Crystal & System & Method & Remark & Mean radius R$_{1}$ of the first coordination shell of As [Å] & Displacement of the As atom from its ideal lattice site [Å] & Average first-shell distance around the replaced atom in the undoped lattice [Å] \\
\hline
cubic diamond (Fd-3m) with 3.12% substitution of C by As (dopant density 5.5×10²¹ cm⁻³) & periodic array of neutral dopants, at the undoped r2SCAN lattice, site symmetry -43m & r2SCAN meta-GGA & not checked against measurements & 1.767 & 0.00 & 1.541 \\